PET-MAD-S 1.6 (machine-learned potential) gives K2Li4LaAcAs4 (C2/m) an E_f of -1.07 eV atom⁻¹.

BLYP gives ordered Mg0.2Cd0.2Zn0.6Se (R3m) an E_f of -0.90 eV atom⁻¹.

DFT (r2SCAN) gives LaInAlSn (Pmmm) an E_f of -0.47 eV atom⁻¹.

PET-OMat-S (machine-learned potential) gives Cd4BeSe2Te3 (Imm2) an E_f of -0.48 eV atom⁻¹.

DFT (PBEsol) predicts that NaCd2GaS4 (I-42m) has an E_f of -0.80 eV atom⁻¹.

DFT (PBEsol) gives ordered Cs0.5Li0.5I (Immm) an E_f of -1.55 eV atom⁻¹.

rVV10 predicts that Mo2TiS3Se3 (R3) has an E_f of -0.77 eV atom⁻¹.

PET-OMat-S (machine-learned potential) predicts that K5PS (P4/mmm) has an E_f of -0.55 eV atom⁻¹.

PET-OMat-S (machine-learned potential) predicts that ordered In0.25Al0.75Sb (Cm) has an E_f of -0.13 eV atom⁻¹.

DFT (PBEsol) gives RbBaSb (P63/mmc) an E_f of -0.80 eV atom⁻¹.

HSE06+D3(BJ) predicts that ordered PtS1.5Te0.5 (P3m1) (remark: doubtful: it relaxed to a cell whose proportions differ from the given one's by over 8%) has an E_f of -0.46 eV atom⁻¹.

revTPSS gives Ti3Sn (Pm-3n) (remark: doubtful: it includes the strain energy of another functional's geometry) an E_f of -0.38 eV atom⁻¹.

MS-PBEl gives Au3AlGa2O6 (C2/m) an E_f of -1.33 eV atom⁻¹.

rev-vdW-DF2 predicts that ordered Y2In0.5Ga0.5N3 (P2/m) (remark: doubtful: it includes the strain energy of another functional's geometry) has an E_f of -1.28 eV atom⁻¹.

DFT (PBEsol) gives K6Zn3O (C2/m) an E_f of -0.18 eV atom⁻¹.

hybrid DFT (HSE06) predicts that ZrSnSe2Te2 (P3m1) (remark: doubtful: it includes the strain energy of another functional's geometry) has an E_f of -0.76 eV atom⁻¹.

rMS-RPBEl gives LaRu2Ga2 (I4/mmm) an E_f of -0.43 eV atom⁻¹.

DFT (r2SCAN) gives BaGa2SeSTe2 (Ama2) an E_f of -1.12 eV atom⁻¹.

r2SCAN+D3(BJ)-ATM gives CuHg2GaTe4 (I-42m) an E_f of -0.24 eV atom⁻¹.

DFT (PBEsol) gives Cr3N2 (R-3m) an E_f of -0.63 eV atom⁻¹.

PET-OMat-S (machine-learned potential) predicts that Ta3TiN2 (P3m1) has an E_f of -1.00 eV atom⁻¹.

LAK gives Ca2PdSi (Amm2) an E_f of -0.55 eV atom⁻¹.

DFT (r2SCAN) predicts that ordered Sr0.5Ca1.5Mg3Ga (R3m) has an E_f of -0.21 eV atom⁻¹.

DFT (PBEsol) gives ordered HgS0.5Se0.5 (P-4m2) an E_f of -0.20 eV atom⁻¹.

AM05 gives ordered Cd0.5Zn0.5Au (P4/mmm) an E_f of -0.16 eV atom⁻¹.

r2SCAN+D3(BJ)-ATM predicts that TlAlPAs (R3m) has an E_f of -0.22 eV atom⁻¹.

SevenNet-l3i5+D3(BJ) (machine-learned potential) gives LiZnAsO4 (I-4) an E_f of -1.59 eV atom⁻¹.

hybrid DFT (HSE06) predicts that Mg3TaRh4 (R-3m) (remark: doubtful: it includes the strain energy of another functional's geometry) has an E_f of -0.81 eV atom⁻¹.

DFT (r2SCAN) predicts that AgPbP (R3m) has an E_f of 0.22 eV atom⁻¹.

vdW-DF-cx gives La2SbTe (R3m) an E_f of -1.40 eV atom⁻¹.

vdW-DF2 gives NaPt2Se3 (R-3m) an E_f of -0.56 eV atom⁻¹.

DFT (PBEsol) gives BaLaCuO4 (I4mm) an E_f of -2.26 eV atom⁻¹.